[PBE] Fe₂Ni₃, thin film exposing the (100) face, ~7 Å thick ({211} of the parent cubic lattice), outermost Ni replaced by Pt: theoretical band gap = 0.00 eV